Simulation summary

Task: estimate the r2SCAN-D4//PBE0-D3(BJ) result for the gas-phase reaction Nb(NtBu)(OEt)3 → Nb(NtBu)(OEt)2 + OEt (remark: not checked against measurements).
Answer: bond dissociation energy at 298 K (as an enthalpy) 427.5 kJ mol⁻¹

Q: What does CCSD(T)//PBE0-D3(BJ) give for the gas-phase reaction HfEt3 → HfEt2 + Et (remark: not checked against measurements)?
A: The bond dissociation energy at 298 K (as an enthalpy) is 263.2 kJ mol⁻¹.

Q: What does r2SCAN-D4//PBE0-D3(BJ) give for the gas-phase reaction Si(OH)(OtBu)3 → Si(OH)(OtBu)2 + OtBu (remark: not checked against measurements)?
A: The bond dissociation energy at 298 K (as an enthalpy) is 492.4 kJ mol⁻¹.

Task: estimate the PBE0-D3(BJ) result for the gas-phase reaction Mn(CO)5 → Mn(CO)4 + CO (remark: this method missed its lab check; a ground state's spin is unsure).
Answer: bond dissociation energy at 298 K (as an enthalpy) 181.1 kJ mol⁻¹ and reaction entropy at 298 K and 1 bar 163 J/(mol K)

Task: estimate the ωB97M-V//PBE0-D3(BJ) result for the gas-phase reaction PtCl → Pt + Cl (remark: not checked against measurements; spin-orbit coupling is treated only roughly; a ground state's spin is unsure; the program warned about an electronic state).
Answer: bond dissociation energy at 298 K (as an enthalpy) 295.8 kJ mol⁻¹, Gibbs free energy of reaction at 298 K and 1 bar 266 kJ mol⁻¹, Gibbs free energy of reaction at 500 K and 1 bar 246 kJ mol⁻¹ and Gibbs free energy of reaction at 700 K and 1 bar 225 kJ mol⁻¹

Task: estimate the CCSD(T)//PBE0-D3(BJ) result for the gas-phase reaction AsMe2(iPr) → AsMe2 + iPr.
Answer: bond dissociation energy at 298 K (as an enthalpy) 257.5 kJ mol⁻¹

Task: estimate the r2SCAN-D4//PBE0-D3(BJ) result for the gas-phase reaction Si(iBu)Cl3 → SiCl3 + iBu.
Answer: bond dissociation energy at 298 K (as an enthalpy) 344.6 kJ mol⁻¹

Q: What does PBE0-D3(BJ) give for the gas-phase reaction WF2(OH)4 → WF(OH)4 + F?
A: The bond dissociation energy at 298 K (as an enthalpy) is 441.0 kJ mol⁻¹ and the reaction entropy at 298 K and 1 bar is 130 J/(mol K).

Q: What does r2SCAN-D4//PBE0-D3(BJ) give for the gas-phase reaction Ir(iPr-amd)(C2H4)2 → Ir(C2H4)2 + iPr-amd (iPr-amd: N,N'-diisopropylacetamidinato) (remark: not checked against measurements)?
A: The bond dissociation energy at 298 K (as an enthalpy) is 317.4 kJ mol⁻¹.

Task: estimate the ωB97M-V//PBE0-D3(BJ) result for the gas-phase reaction TeMe(nPr) → TeMe + nPr (remark: spin-orbit coupling is treated only roughly).
Answer: bond dissociation energy at 298 K (as an enthalpy) 209.3 kJ mol⁻¹, Gibbs free energy of reaction at 298 K and 1 bar 158 kJ mol⁻¹, Gibbs free energy of reaction at 500 K and 1 bar 123 kJ mol⁻¹ and Gibbs free energy of reaction at 700 K and 1 bar 87 kJ mol⁻¹

Q: What does ωB97M-V//PBE0-D3(BJ) give for the gas-phase reaction SnMe3Cl → SnMe3 + Cl?
A: The bond dissociation energy at 298 K (as an enthalpy) is 417.6 kJ mol⁻¹, the Gibbs free energy of reaction at 298 K and 1 bar is 378 kJ mol⁻¹, the Gibbs free energy of reaction at 500 K and 1 bar is 350 kJ mol⁻¹ and the Gibbs free energy of reaction at 700 K and 1 bar is 322 kJ mol⁻¹.

Task: estimate the ωB97M-V//PBE0-D3(BJ) result for the gas-phase reaction Si(SiMe3)4 → Si(SiMe3)3 + SiMe3.
Answer: bond dissociation energy at 298 K (as an enthalpy) 333.3 kJ mol⁻¹, Gibbs free energy of reaction at 298 K and 1 bar 266 kJ mol⁻¹, Gibbs free energy of reaction at 500 K and 1 bar 220 kJ mol⁻¹ and Gibbs free energy of reaction at 700 K and 1 bar 175 kJ mol⁻¹

Q: What does PBE0-D3(BJ) give for the gas-phase reaction LaCp3(NH3) → LaCp3 + NH3 (remark: not checked against measurements)?
A: The bond dissociation energy at 298 K (as an enthalpy) is 73.8 kJ mol⁻¹ and the reaction entropy at 298 K and 1 bar is 132 J/(mol K).

Task: estimate the CCSD(T)//PBE0-D3(BJ) result for the gas-phase reaction NiMe2(tmeda) → NiMe2 + tmeda (tmeda: tetramethylethylenediamine) (remark: not checked against measurements; a ground state's spin is unsure; a large T1 diagnostic).
Answer: bond dissociation energy at 298 K (as an enthalpy) 252.6 kJ mol⁻¹

Task: estimate the ωB97M-V//PBE0-D3(BJ) result for the gas-phase reaction SiH3(StBu) → SiH3 + StBu (remark: not checked against measurements).
Answer: bond dissociation energy at 298 K (as an enthalpy) 357.7 kJ mol⁻¹, Gibbs free energy of reaction at 298 K and 1 bar 310 kJ mol⁻¹, Gibbs free energy of reaction at 500 K and 1 bar 277 kJ mol⁻¹ and Gibbs free energy of reaction at 700 K and 1 bar 244 kJ mol⁻¹

Q: What does PBE0-D3(BJ) give for the gas-phase reaction Nb(NtBu)Me3 → Nb(NtBu)Me2 + Me (remark: not checked against measurements)?
A: The bond dissociation energy at 298 K (as an enthalpy) is 299.2 kJ mol⁻¹ and the reaction entropy at 298 K and 1 bar is 162 J/(mol K).